According to r2SCAN+rVV10, S/Nb(110) with 19.6 S atoms nm⁻² adsorbed on the originally clean surface (0.92 nm² cell) (remark: a rebuilt layer, which a real surface needn't reach; from a provisional projection) has a ⟨ICOHP⟩ of S–Nb bonds, added S bound to 5 Nb of -2.59 eV and an avg. S-Nb bond order from ICOBI, added S on 5 Nb of 0.42.